DFT results

crystal & symmetry & case & functional & remark & result \\
\hline
FeIr$_{5}$ & Cm & - & MACE-MPA-0 (machine-learned potential) & - & lowest q = 0 optical phonon frequency ν$_{opt}$ (minus sign if imaginary) 83.98 cm⁻¹ \\
Li$_{2}$ThAs$_{2}$ & P-3m1 & substitutional Te on the As site, 1 out of 18 & r2SCAN & - & calculated max. energy gap near E$_{F}$ 1.375 eV; calculated HOMO-LUMO gap 0.000 eV \\
InAl$_{5}$As$_{6}$ & P1 & neutral antisite Al on the As sublattice (site 3 of 3), simulation box of 36 atoms & PBEsol & doubtful: the moment doesn't fit the electron count, so bands are partly filled on this k-mesh & total spin magnetic moment of the cell 1.003 μB; highest spin magnetic moment among all atomic sites 0.143 μB \\
Zr$_{2}$Mo$_{3}$Si$_{4}$ & P2$_{1}$/c & - & HSE06 & - & density of electronic states g(E) within roughly 0.4 eV on either side of the Fermi level 0.458 states/eV per atom \\